DFT results

At the r2SCAN level, monoclinic Na4MoO5 (P21/c, No. 14) shows an enthalpy of formation of -2.1 eV per atom.